Relaxed structures from a DFT study of these cases:
- a Ga dangling bond (backed by three N) with added Cl near the interface of SiO2 on GaN(1-100)
- a Ga dangling bond (backed by three N) near the interface of SiO2 on GaN(1-100)

They can include metastable forms and reference structures, such as a clean host or a free molecule. Learned potentials proposed many of the starting structures, and made any amorphous part.

A periodic cell (ClGa80H3N80O70Si35), relaxed in HSE06:
269
Lattice="12.7344 0 0 0 10.3688 0 -0.7418 0.9081 25.2844" pbc="T T T"
N 10.897 4.706 0.415
Ga 10.907 2.733 0.594
N 4.577 4.84 0.638
Ga 1.393 8.053 0.621
N 1.466 10.044 0.609
Ga 1.406 2.802 0.69
N 7.717 4.614 0.698
N 1.398 4.754 0.673
Ga 10.934 7.94 0.652
Ga 7.739 8.023 0.694
N 10.852 9.895 0.654
Ga 4.596 2.884 0.807
Ga 4.552 8.06 0.801
N 4.623 10.015 0.827
Ga 7.733 2.701 0.939
N 7.699 9.992 0.903
Ga 12.521 0.246 1.499
Ga 9.341 5.368 1.539
Ga 12.484 5.43 1.469
N 12.512 2.195 1.575
Ga 2.97 5.486 1.595
N 9.343 7.316 1.623
N 12.548 7.383 1.592
Ga 9.346 0.218 1.721
Ga 2.99 0.288 1.693
N 2.984 2.239 1.685
N 9.405 2.162 1.722
Ga 6.175 5.43 1.651
N 2.923 7.428 1.676
N 6.161 7.374 1.683
Ga 6.149 0.272 1.833
N 6.116 2.21 1.833
N 12.504 4.793 3.347
Ga 12.509 2.831 3.413
N 2.97 4.817 3.434
N 9.348 4.781 3.413
Ga 12.53 8.014 3.423
N 12.527 9.979 3.374
Ga 9.37 2.829 3.516
Ga 2.966 2.861 3.502
N 6.152 4.808 3.491
Ga 2.942 8.032 3.501
Ga 6.157 8.005 3.519
Ga 9.349 7.976 3.459
N 9.347 9.935 3.521
N 2.966 9.989 3.499
Ga 6.149 2.858 3.605
N 6.146 9.954 3.606
Ga 1.35 5.436 4.335
Ga 10.945 5.426 4.339
Ga 7.766 0.234 4.447
Ga 10.959 0.231 4.372
Ga 1.351 0.257 4.366
N 1.356 2.213 4.376
N 7.774 2.193 4.444
N 10.96 2.188 4.405
Ga 4.546 5.449 4.396
Ga 7.768 5.428 4.383
N 1.355 7.388 4.409
N 4.539 7.394 4.421
N 7.762 7.372 4.413
N 10.955 7.375 4.381
Ga 4.539 0.254 4.454
N 4.536 2.209 4.455
Ga 1.359 2.844 6.213
Ga 10.937 2.838 6.229
N 1.361 4.8 6.187
N 4.555 4.803 6.234
N 7.759 4.792 6.223
N 10.935 4.793 6.191
Ga 1.366 8.026 6.243
Ga 7.755 8.016 6.248
Ga 10.952 8.016 6.222
N 1.363 9.982 6.206
N 10.943 9.97 6.21
Ga 4.548 2.85 6.27
Ga 7.763 2.838 6.266
Ga 4.542 8.024 6.26
N 4.54 9.975 6.27
N 7.75 9.968 6.269
N 2.945 2.205 7.144
N 12.516 2.202 7.149
Ga 2.946 5.441 7.131
Ga 6.163 5.434 7.14
Ga 9.354 5.428 7.141
Ga 12.514 5.435 7.138
N 9.363 7.379 7.14
Ga 9.356 10.613 7.143
Ga 12.518 10.614 7.138
N 6.157 2.202 7.16
N 9.354 2.2 7.174
N -0.203 7.387 7.193
N 2.947 7.394 7.194
N 6.144 7.385 7.156
Ga 2.942 10.618 7.153
Ga 6.144 10.613 7.157
Ga -0.231 2.849 8.974
Ga 2.953 2.847 8.965
Ga 6.16 2.846 8.988
Ga 9.339 2.842 9.012
N -0.225 4.805 8.983
N 2.949 4.804 8.964
N 6.167 4.799 8.978
N 9.35 4.79 8.98
Ga -0.188 8.024 9.046
Ga 2.945 8.033 9.049
Ga 6.139 8.019 8.993
Ga 9.369 8.023 8.967
N -0.226 9.972 8.962
N 2.943 9.981 8.983
N 6.133 9.971 8.982
N 9.341 9.979 8.97
N 7.765 7.362 9.831
N 1.361 2.192 9.862
N 4.556 2.191 9.866
N 7.736 2.215 9.94
N 10.93 2.212 9.933
Ga 4.559 5.448 9.858
Ga 7.767 5.409 9.922
Ga 10.92 5.423 9.937
Ga 1.365 5.467 9.9
N 10.947 7.377 9.937
Ga 1.346 10.593 9.896
Ga 4.54 10.601 9.895
Ga 7.733 10.63 9.863
Ga 10.93 10.621 9.888
N 4.541 7.401 9.963
N 1.392 7.41 10.074
Ga 1.36 2.892 11.64
Ga 7.781 8.037 11.612
Ga 4.556 2.856 11.665
N 4.566 4.805 11.656
N 1.36 4.85 11.716
N 1.337 9.947 11.711
N 4.501 9.968 11.736
N 7.715 9.981 11.657
N 10.929 9.973 11.69
Ga 7.713 2.829 11.805
Ga 10.936 2.855 11.774
N 7.788 4.769 11.775
N 10.898 4.803 11.784
Ga 4.566 8.02 11.832
Ga 10.95 8.028 11.757
Ga 1.407 8.03 12.021
N 2.94 2.255 12.537
N 6.258 7.325 12.541
N 9.335 2.142 12.637
N -0.165 2.174 12.632
Ga 2.994 5.448 12.62
Ga 6.149 5.37 12.634
N 9.316 7.413 12.622
Ga 9.322 10.573 12.594
Ga 2.912 10.67 12.585
N 6.087 2.122 12.713
Ga -0.229 5.404 12.721
Ga 6.134 10.532 12.657
Ga -0.233 10.565 12.7
Ga 9.334 5.432 12.805
N -0.256 7.349 12.898
N 3.108 7.386 13.089
H 9.358 2.426 13.616
O 2.997 4.517 14.135
O 6.072 9.478 14.145
Si 2.913 2.938 14.175
O -0.265 4.409 14.234
O 6.058 4.375 14.152
Si 6.362 7.91 14.198
Si 9.19 8.144 14.237
O 12.172 9.635 14.23
O 9.126 9.735 14.174
Si 0.018 2.84 14.251
Si 5.775 2.821 14.322
Si 12.061 8.074 14.504
O 9.412 4.994 14.581
Cl 2.242 10.186 14.566
O 4.279 2.376 14.813
O 1.5 2.525 14.824
O 5.225 6.921 14.798
Si 3.694 7.456 14.901
O 7.804 7.551 14.855
O 10.545 7.649 14.939
O 11.675 1.969 15.073
O 6.668 2.118 15.436
O 0.14 7.457 15.744
O 4.055 8.775 15.814
O 2.839 6.491 15.862
Si 9.33 4.702 16.161
O 7.881 4.107 16.533
Si 11.371 2.317 16.616
O 10.37 3.55 16.61
Si 7.266 2.665 16.829
O 8.259 1.456 17.147
O 9.575 5.873 17.249
O 0.025 2.754 17.297
O 10.787 1.041 17.414
Si 0.089 7.603 17.369
Si 4.011 9.072 17.397
Si 2.771 6.399 17.493
O 0.435 9.16 17.621
O 2.875 10.201 17.656
O 1.221 6.578 17.912
O 6.291 2.889 18.078
O 3.39 5.052 18.127
O 3.635 7.64 18.065
Si 9.375 1.075 18.206
O 11.461 7.3 18.158
O 5.356 9.553 18.159
Si 1.508 9.973 18.494
Si 10.105 6.548 18.611
Si 0.451 2.503 18.829
O 9.042 10.035 18.844
O 0.897 0.976 19.028
O 8.936 7.526 19.141
O 1.638 3.479 19.176
O 9.43 2.241 19.329
Si 3.111 4.015 19.348
O 4.151 2.793 19.388
Si 5.735 2.551 19.544
O 1.884 9.038 19.728
Si 5.671 9.842 19.739
O 11.972 2.897 19.794
O 6.046 1.028 19.933
O 10.437 5.617 19.922
Si 8.586 8.903 19.882
O 6.991 9.001 20.181
Si 10.6 2.389 20.44
O 4.351 9.557 20.648
O 6.381 3.456 20.727
O 3.176 4.684 20.804
Si 2.938 8.784 20.9
O 10.877 0.91 20.988
O 3.303 7.236 20.958
O 8.176 5.341 21.152
O 5.499 5.86 21.238
O 9.473 9.066 21.238
Si 9.775 5.093 21.315
O 10.099 3.512 21.478
Si 6.701 4.812 21.539
Si 3.901 5.893 21.542
O 12.084 8.993 21.793
Si 10.735 9.907 21.819
O 2.076 9.158 22.197
O 10.351 5.772 22.705
Si 0.592 9.295 22.819
O 3.504 5.776 23.119
O 0.317 10.88 23.134
O 6.714 4.689 23.162
O 10.536 10.415 23.333
O 8.218 11.049 23.831
O 2.631 0.91 23.854
O 5.431 11.081 23.892
O 8.277 6.612 23.953
Si 9.882 6.467 24.102
O 5.636 6.821 24.142
O 0.548 8.433 24.176
Si 9.749 1.036 24.295
Si 1.099 1.3 24.272
Si 6.906 5.859 24.252
O 10.096 2.597 24.371
O 0.788 2.861 24.373
Si 4.046 6.617 24.375
O 10.447 7.921 24.378
Si 6.864 1.175 24.546
Si 4.035 1.311 24.506
O 3.479 8.092 24.526
H 7.041 8.739 24.463
O 4.085 2.902 24.552
O 6.956 2.747 24.661
H 0.688 5.999 24.993
